{"formula": "gaseous SbCl2(NCO)", "case": "name: dichloro(isocyanato)antimony", "xc": "ωB97M-V without VV10//ωB97X-D3(BJ)", "dipole moment [D]": 3.23}
{"formula": "an isolated pair of neutral Ca and Cs atoms", "case": "lowest electronic state found, positive if the Cs end is positive", "xc": "scalar-relativistic r2SCAN", "dipole moment (0.6 Å apart) [D]": -1.59, "dipole moment (0.7 Å apart) [D]": -2.31, "dipole moment (0.8 Å apart) [D]": -1.01, "dipole moment (0.9 Å apart) [D]": -0.09, "dipole moment (1 Å apart) [D]": 1.60, "dipole moment (1.1 Å apart) [D]": 2.40}